{"compound": "MnP-type NiSi", "space_group": "Pnma", "system": "r2SCAN structure, axes b < a < c", "method": "DFT-HSE06", "product ρλ of resistivity and mean free path (constant mean free path, along a) [×10⁻¹⁶ Ω m²]": 10.8, "product ρλ of resistivity and mean free path (constant mean free path, along b) [×10⁻¹⁶ Ω m²]": 12.7, "product ρλ of resistivity and mean free path (constant mean free path, along c) [×10⁻¹⁶ Ω m²]": 14.6, "product ρλ of resistivity and mean free path (constant mean free path, from the conductivity's mean over directions) [×10⁻¹⁶ Ω m²]": 12.5}
{"compound": "Pca2₁ HfO2 with Y on 3.12% and Ta on 3.12% of the cation sites", "system": "cell relaxed to zero stress, single Hf30YTaO64 SQS, all units switched together via the tetragonal structure", "method": "r2SCAN+rVV10", "mean travel of the anions relative to the cations [Å]": 0.572, "effective charge of an anion over its travel [e]": -1.95}